Q: What does r2SCAN meta-GGA give for the BaTa<sub>2</sub>O<sub>6</sub> (110) surface (C2/m, no. 12) (14.3 Å film)?
A: The electron affinity is 2.2 eV.

Task: estimate the DD-RSH-CAM result for C<sub>7</sub>NH<sub>3</sub>Se (P1, no. 1).
Answer: computed band gap 2.7 eV

Q: What does PBEsol+D3(BJ) give for the Ba<sub>2</sub>ZnIn (110) surface (Fm-3m, no. 225) (14.5 Å film)?
A: The computed band gap is 0.0 eV.

Task: estimate the LDA (VWN) result for Mo<sub>Nb</sub> in WC-type NbN (25% Mo).
Answer: density of states within about 0.4 eV of the Fermi level 0.275 states/eV per atom

Task: estimate the HSE06+D3 result for Hf2TeSeH2I2 (Pm).
Answer: density 7.887 g/cm³, mean distance to the nearest neighbour 2.469 Å, mean distance from Te to its 6 nearest neighbours 2.883 Å and mean distance from Se to its 6 nearest neighbours 2.719 Å

Task: estimate the r2SCAN+rVV10 result for As<sub>Te</sub> (site 1 of 6) in TiMo<sub>3</sub>S<sub>2</sub>Te<sub>6</sub> (P3m1, no. 156) (1 in 24).
Answer: substitution energy 0.6 eV

Q: What does HSE06 hybrid DFT give for MgCd2HgSe4 (I-42m)?
A: The computed widest gap near the Fermi level is 1.608 eV and the computed gap between filled and empty levels is 1.608 eV.

Task: estimate the HSE06 hybrid DFT result for the (100) surface of MgLaNO (Pca21) (14.2 Å film).
Answer: electron affinity 1.4 eV

Q: What does PBEsol+DMFT give for the Ti<sub>3</sub>TaCoAl<sub>5</sub> (110) surface (P4mm, no. 99) (4.0 Å film)?
A: The largest lasting moment of a d shell in the paramagnet is 0.692 μB, the largest instantaneous moment of a d shell is 1.750 μB and the mass enhancement of the quasiparticles is 1.760.

Q: What does HSEsol give for the (11-20) surface of Ti2V4W3 (P-3m1) (8.7 Å film)?
A: The computed band gap is 0.0 eV.

Q: What does r2SCAN meta-GGA give for the CrAl<sub>3</sub> (0001) surface (P6<sub>3</sub>/mmc, no. 194) (6.8 Å film)?
A: The density of states within about 0.2 eV of the Fermi level is 0.456 states/eV per atom, the spin polarisation near the Fermi level is -36.56 % and the largest spin moment on one atom is 3.421 μB.

Task: estimate the r2SCAN meta-GGA result for the ordered MgS<sub>0.2</sub>Se<sub>0.8</sub> (010) surface (Immm, no. 71) (10.8 Å film).
Answer: ionization energy 5.5 eV